Calculated properties

## cubic Ca2FeO6Zr [Fm-3m, no. 225], cell parameters taken from Ba2ZrFeO6
PBE results
remark: doubtful
mean distance to the nearest neighbour: 2.181 Å
mean distance from the Ca site to its 12 nearest neighbours: 2.898 Å

## tetragonal ordered Sn0.5Ge0.5O [P4/nmm, no. 129], biaxially strained by +1.5% in the (001) plane, cell otherwise fixed
rev-vdW-DF2 results
mean distance to the nearest neighbour: 2.180 Å
shortest distance from O to its first shell of neighbours: 2.127 Å
longest distance from O to its first shell of neighbours: 2.234 Å